{"compound": "NiAsO4", "space_group": "I41md, tetragonal", "method": "r2SCAN+U", "mean phonon frequency ⟨ω⟩ for Ni atoms [1/cm]": 312, "mean phonon frequency ⟨ω⟩ for As atoms [1/cm]": 277, "mean phonon frequency ⟨ω⟩ for O atoms [1/cm]": 492}
{"compound": "SrAuIn2Ge", "space_group": "I4mm, tetragonal", "method": "r²SCAN", "electrical resistivity along the a axis at 300 K [μΩ cm]": 14, "resistivity ρ_c at T = 300 K [μΩ cm]": 47}
{"compound": "K2Zn2Be2Si3O11", "space_group": "Imma, orthorhombic", "method": "r²SCAN", "largest ω_LO among the polar modes [1/cm]": 1145}
{"compound": "Sr2Bi2O5", "space_group": "P21/c", "method": "r²SCAN", "single-axis rms displacement u_rms (Sr, 298 K) [angstrom]": 0.101, "single-axis rms displacement u_rms (Bi, 298 K) [angstrom]": 0.088, "single-axis rms displacement u_rms (O, 298 K) [angstrom]": 0.113}